Computed values

## LaO4Sr in C2/m, monoclinic, C2/m-ordered, unlike-pair fraction 64%
N12 results
remark: doubtful: it includes the strain energy of another functional's geometry
energy relative to the Cm order: -6.541 meV/atom

## Ag2CdGeS3Te in Pc
r2SCAN meta-GGA results
energy relative to the Cm order: -0.109 meV/atom

## CdCu2Se3SnTe in Aem2, orthorhombic
DFT (PBEsol) results
energy relative to the Cm order: 0.860 meV/atom

## CdGeK2SSe3 in P2, monoclinic
HSE06 hybrid DFT results
energy relative to the Cm order: 0.750 meV/atom